First-principles data

- CuAu-ordered GaAlAs2 [P-4m2], interstitial Al, in the growth that favours it most: r2SCAN with HSE06 band edges (remark: further charges may be stable) formation energy with Fermi level at valence band top (charge +1) 1.58 eV